formula, space group, functional, remark, result
Ca8Au2Ga, Cm, r2SCAN, -, shortest Ca–Au distance 3.05 Å; shortest Ca–Ga distance 3.19 Å
BiHP4O12, P-1, r2SCAN, -, second-order elastic constant C44 26.0 GPa; second-order elastic constant C55 35.1 GPa; second-order elastic constant C66 22.6 GPa; second-order elastic constant C14 -5.1 GPa; second-order elastic constant C15 -6.0 GPa; second-order elastic constant C16 -15.7 GPa
Al1 La2 O6 V1, "P21/c, No. 14", r2SCAN+U, -, Al quadrupolar coupling constant CQ (absolute value) 0.685 MHz; highest-frequency Al NQR line 0.183 MHz; zz component of the V electric-field-gradient tensor in its principal axis system -7.67 ×10²¹ V/m²; V quadrupolar asymmetry parameter ηQ 0.13; V quadrupolar coupling constant CQ (absolute value) 9.64 MHz; highest-frequency V NQR line 2.06 MHz
As1 Pt1 V6, "Pm-3, No. 200", r2SCAN, -, density of states at the Fermi level with spin-orbit coupling 1.18 per eV per atom
BaMgPdGa2, Imm2, r2SCAN, -, second-order elastic constant C44 29.3 GPa; second-order elastic constant C55 29.1 GPa; second-order elastic constant C66 14.0 GPa
Br9 Ca2 Cd1 Cs3, "P-3m1, No. 164", r2SCAN+rVV10, -, shortest Cd–Br distance 2.75 Å; shortest Ca–Br distance 2.82 Å; shortest Cs–Br distance 3.95 Å
Ge6 La1 Rh4, "I-42m, No. 121", r2SCAN, -, number of 5d electrons per lanthanum atom in filled states 2.1; mean energy of the filled lanthanum 5d states measured from the Fermi level -3.46 eV; number of 4f electrons per lanthanum atom in filled states 0.2; mean energy of the filled lanthanum 4f states measured from the Fermi level -2.30 eV; number of 4d electrons per rhodium atom in filled states 8.3; mean energy of the filled rhodium 4d states measured from the Fermi level -3.46 eV
Rb2Ac2ZrS6, C2/m, r2SCAN+rVV10 shifted to the HSE06 gap, -, "refractive index at 589 nm normal to the ab plane 2.15; n (E ∥ a, λ = 589 nm) 2.34; index of refraction for b-polarized light (589 nm) 2.34"
Rh1 Sc2 Zn3, "R-3m, No. 166", r2SCAN, -, cell volume per atom 16.2 Å3/atom
Cl10 Cr3 K4, "I4/mmm, No. 139", HSE06, -, calculated Eg (one spin channel) 6.08 eV
Pr3 Pt2, "R-3, No. 148", r2SCAN, -, Pr 5d contribution to N(EF) in states per eV per Pr atom 1.15; Pt 5d contribution to N(EF) in states per eV per Pt atom 0.15
C3 Er2 O9, "I213, No. 199", HSE06, 4f levels left out, calculated minimum direct band gap 7.93 eV
Cl2 Cu1 F2 Rb2, "Immm, No. 71", HSE06, -, calculated electronic band gap 3.59 eV
MnCrF5, C2/c, r2SCAN+U, -, mean Bader effective charge QB of Mn 1.70 e; mean Bader effective charge QB of Cr 2.08 e; mean Bader effective charge QB of F -0.76 e
Hf2V3P2, C2/m, r2SCAN, -, modulus of rigidity 108 GPa; Young's modulus 270 GPa; Poisson ratio 0.25; density 9.02 g/cm³; modulus of hydrostatic compression 178 GPa; universal anisotropy index A^U 0.22
Fe1 Ga3 Sr2, "P63/mmc, No. 194", r2SCAN, -, plasma energy 2.20 eV; rms electron group velocity at EF 3.60 ×10⁵ m/s; ρλ 38.9 ×10⁻¹⁶ Ω m²; minimum plasma frequency 1.77 eV; maximum plasma energy ħω_p 2.87 eV; ρλ product along the best axis 22.4 ×10⁻¹⁶ Ω m²
PtSc7Br12, R-3, r2SCAN+rVV10, -, energy above the ground-state hull 0.0 meV atom⁻¹; cohesive energy (E_coh) 4.43 eV/atom; density 4.59 g/cm³; spin-orbit-corrected formation energy per atom -1.756 eV/atom
Cd2 S4 Sn1, "I-4, No. 82", r2SCAN+rVV10 shifted to the HSE06 gap, -, n∞ 2.38; ion-clamped dielectric constant 5.65; index of refraction at 589 nm 2.55; birefringence Δn at long wavelengths 0.017; birefringence at 589 nm 0.016; direct-transition absorption onset at α = 1 × 10⁴ cm⁻¹ 2.43 eV
Cu2 Rh1 Sr1, "R3m, No. 160", r2SCAN, -, ε2 at 3 eV excluding the intraband (Drude) term 8.3; ε2 at 5 eV excluding the intraband (Drude) term 4.1
CoPtSbO6, P42nm, r2SCAN+U, -, B/G 2.26; longitudinal sound velocity 6.75 km/s; S-wave velocity VS 3.56 km/s; mean sound velocity vm 3.98 km/s; Debye temperature TD 536 K; minimum phonon thermal conductivity 1.6 W/(m K)
Rh1 S2 Se1 Y4, "P2/m, No. 10", r2SCAN, -, worst-axis resistivity scaling figure of merit ρ0 × λ 28.5 ×10⁻¹⁶ Ω m²
inverse Heusler Fe2RhGe, -, r2SCAN, -, number of 3d electrons per iron atom in filled states 6.8; mean energy of the filled iron 3d states measured from the Fermi level -2.66 eV; number of 4d electrons per rhodium atom in filled states 8.4; mean energy of the filled rhodium 4d states measured from the Fermi level -3.37 eV; number of 4s electrons per germanium atom in filled states 1.4; mean energy of the filled germanium 4s states measured from the Fermi level -10.19 eV
C4H8CdO6, "P21/c, No. 14", r2SCAN+rVV10, -, "m*_DOS,h 5.8 m_e; effective valence band density of states (300 K) 3.5e+20 cm^-3; energy separation ΔE to the next valence band 0.00 eV"
K2Sc2Sb2S, I4/mmm, r2SCAN+rVV10, -, zz component of the S electric-field-gradient tensor in its principal axis system -0.66 ×10²¹ V/m²; S quadrupolar asymmetry parameter ηQ 0.00; S quadrupolar coupling constant CQ (absolute value) 1.11 MHz; highest-frequency S NQR line 0.553 MHz
Ni1 O6 Rh1 Ru1, "P-31c, No. 163", r2SCAN+U shifted to the HSE06 gap, -, no(589 nm) 2.22; refractive index nc at 589 nm 2.48
TcSO6F, P21/c, r2SCAN, -, non-SOC r2SCAN band gap 3.27 eV
bartelkeite (PbFeGe3O7(OH)2·H2O), -, r2SCAN+U, -, mean local plus induced spin moment per Fe atom 4 μB
La3 Si5, "P-62c, No. 190", r2SCAN, -, worst-axis resistivity scaling figure of merit ρ0 × λ 145 ×10⁻¹⁶ Ω m²
TiPd6Tl, P4/mmm, r2SCAN, -, Pd–Pd nearest-neighbor distance 2.72 Å; shortest Ti–Pd distance 2.72 Å; shortest Pd–Tl distance 2.81 Å
Tl2CdMnCl6, R-3, r2SCAN+U+rVV10, -, centroid of the occupied Mn 3d PDOS (E_VBM = 0) -2.95 eV; number of 3p electrons per chlorine atom in filled states 5.6; centroid of the occupied Cl 3p PDOS (E_VBM = 0) -2.32 eV
B1 Cr1 Li1 O3, "P-1, No. 2", r2SCAN+U, -, mean Bader effective charge QB of Li 0.90 e; mean Bader effective charge QB of Cr 1.47 e; mean Bader effective charge QB of B 2.42 e; mean Bader effective charge QB of O -1.60 e
Nb5 Te1, "Cmmm, No. 65", r2SCAN, -, number of 4d electrons per niobium atom in filled states 4.3; mean energy of the filled niobium 4d states measured from the Fermi level -1.94 eV; number of 5s electrons per tellurium atom in filled states 1.5; mean energy of the filled tellurium 5s states measured from the Fermi level -13.44 eV; number of 5p electrons per tellurium atom in filled states 4.0; mean energy of the filled tellurium 5p states measured from the Fermi level -5.50 eV